[PBEsol] Sb4SrZn4Zr (P2/m), +1.5% biaxial strain in the (001) plane: longest distance from Sb to its first shell of neighbours = 3.157 Å
[PBE+D3(BJ)] S3Sb4Te3 (C2/m), at 3 GPa: longest distance from Sb to its first shell of neighbours = 3.020 Å, change in volume = -6.471 %
[PBEsol] AlGa7Sb8 (Pmm2), -1.6% biaxial strain in the (001) plane: longest distance from Sb to its first shell of neighbours = 2.650 Å, strain normal to the (001) plane = 1.481 %
[r2SCAN] CuK2Sb (Cmcm), -2% biaxial strain in the (001) plane: longest distance from Sb to its first shell of neighbours = 2.493 Å, strain normal to the (001) plane = 1.951 %
[r2SCAN] Ga3Al3As2Sb4 (Cm), -0.8% biaxial strain in the (100) plane: longest distance from Sb to its first shell of neighbours = 2.674 Å, strain normal to the (100) plane = 0.459 %
[PBEsol] AsGa3PSb (Imm2), -1.2% uniaxial strain along [001]: longest distance from Sb to its first shell of neighbours = 2.585 Å, mean transverse strain = 0.378 %
[r2SCAN] Na3Sb (Pmm2), at 1 GPa: longest distance from Sb to its first shell of neighbours = 3.444 Å, change in volume = -4.736 %
[PBEsol] Al3As2Sb (Imm2), +0.8% uniaxial strain along [100]: longest distance from Sb to its first shell of neighbours = 2.658 Å, mean transverse strain = -0.209 %
[PBEsol] BiSSbTe2 (Pm), +2.25% biaxial strain in the (001) plane: longest distance from Sb to its first shell of neighbours = 2.770 Å, strain normal to the (001) plane = -2.975 %
[PBE+D3(BJ)] NiSbTe4 (P2/m), -1.6% biaxial strain in the (010) plane: longest distance from Sb to its first shell of neighbours = 3.004 Å, strain normal to the (010) plane = 1.294 %
[PBE] Mn3Sb2Ta3 (Pmm2), -1.2% biaxial strain in the (010) plane: longest distance from Sb to its first shell of neighbours = 3.006 Å, strain normal to the (010) plane = 0.769 %
[PBEsol] InAlGa3Sb5 (Pm), +1% uniaxial strain along [001]: longest distance from Sb to its first shell of neighbours = 2.823 Å, mean transverse strain = -0.219 %
[rev-vdW-DF2] SnGeSb4Te8 (P2/m), +1.5% uniaxial strain along [100]: longest distance from Sb to its first shell of neighbours = 3.259 Å, mean transverse strain = -0.489 %
[PBEsol] Au4In7Sb (Amm2), at 1 GPa: longest distance from Sb to its first shell of neighbours = 2.841 Å, change in volume = -1.295 %
[r2SCAN+D3(BJ)] Sb4S3Se3 (P21/m), -0.5% biaxial strain in the (001) plane: longest distance from Sb to its first shell of neighbours = 3.466 Å, strain normal to the (001) plane = 0.489 %
[PBE+D3(BJ)] Bi2Sb4Se2Te7 (C2/m), +2.4% uniaxial strain along [010]: longest distance from Sb to its first shell of neighbours = 3.103 Å, mean transverse strain = -0.813 %